Computed values

At the r²SCAN+rVV10 level, Rh2SbTe2 (P63/mmc) shows a formation energy per atom of -0.5 eV/atom.
According to DD-r²SCANH with spin-orbit coupling, TaTlF6 (R-3) has a lowest direct band-to-band transition energy minus band gap in DD-r2SCANH of 0.00 eV.
According to DFT-r2SCAN, KI (P63/mmc) has a static k value of 4. When KI (Fm-3m) is measured, the static permittivity is 4.9.
At the DFT-r2SCAN level, HfNa2F6 (C2/c) shows a crystallographic density Dx of 5.20 g/cm^3, an energy relative to the most stable decomposition products of 23 meV/atom and a cohesive energy (E_coh) of 5.17 eV/atom.
According to r²SCAN+rVV10, Lu2CaPo4 (P2/m) has a conduction-band effective mass of 0.35 m0.
According to DFT-r2SCAN, ScZn2NaS4 (P-3m1) has a magnetic moment of 0.0 Bohr magnetons per atom.
According to DFT-HSE06, Hg2SbF7 (C2/m) has a calculated bandgap of 2.5 eV.
At the DFT-r2SCAN level, BiCsS2 (R-3m) shows a high-frequency dielectric constant of 7.01.
At the r²SCAN+D4 level, ScOF (R-3m) shows a frequency of the softest optical mode at the Brillouin-zone center of 188 cm⁻¹, a maximum phonon frequency ω_max at Γ (with NAC) of 688 cm⁻¹ and a smallest principal static dielectric constant of 15.30.
According to derived from perturbation theory for the dielectric response (r²SCAN), TiPdS2 (P3m1) has a refractive index for light polarised along the slowest principal axis of 6.19 and an average Pd BEC of -1.79 e.
According to r²SCAN+rVV10, PrRh2IrB2 (P6222) has a formation energy per atom of -0.7 eV/atom.
At the r²SCAN+rVV10 level, GaTeCl (Pnnm) shows a conduction-band effective mass of 0.47 m0.
According to DFT-r2SCAN, BaMg2Sb2 (P-3m1) has a magnetic moment of 0.0 Bohr magnetons per atom.
At the r²SCAN, from the Fermi surface level, AuSe6Br2 (P-1) shows an average unscreened plasma frequency of 1.81 eV.
According to r²SCAN+rVV10, NaRb3CsH5 (P4/nmm) has a magnetic moment of 0.0 Bohr magnetons per atom.
According to DFT-PBEsol, Pd2MgLu (Fm-3m) has a crystallographic density Dx of 9.64 g/cm^3 and a Fermi-level density of states of 0.48 per eV per atom.
At the r²SCAN, of the electrons alone, at long wavelengths level, TaCu2KS4 (P2) shows a birefringence Δn of 0.441 and a refractive index (RI) of 2.137.
At the DFT-PBEsol level, Y3Mg2Al (P-3m1) shows a crystallographic density Dx of 3.79 g/cm^3 and a Fermi-level density of states of 0.99 per eV per atom.
According to r²SCAN+rVV10, Ba2HOI (Cmme) has a crystallographic density Dx of 4.96 g/cm^3, an energy relative to the most stable decomposition products of -36 meV/atom and a cohesive energy (E_coh) of 4.28 eV/atom.
According to DFT-r2SCAN, BiO4I (P21/c) has a high-frequency dielectric constant of 5.27.
According to DFT-r2SCAN, SnZnMo2Nb4 (Pmmm) has a magnetic moment of 0.0 Bohr magnetons per atom.
At the r²SCAN with the coupling to phonons level, Co2AsTe2 (P63/mmc) shows a Sommerfeld constant γ from r2SCAN of 8.20 mJ/(mol K²).
According to r²SCAN+rVV10, NiAs-type TiTe (remark: the magnetic order is undecided) has a magnetic moment of 0.0 Bohr magnetons per atom.
According to DFT-r2SCAN, Sn5Zn2Ru4Y3 (Immm) has a Fermi speed of 3.62 10⁵ m/s.